| crystal | space group | theory | result |
|---|---|---|---|
| NdTeF | P4/nmm, tetragonal | r2SCAN+rVV10 | density 7.28 g/cm³; energy above competing phases 35 meV/atom |
| perovskite CdVO3 | Pnma | r2SCAN+U | formation energy -2.0 eV per atom |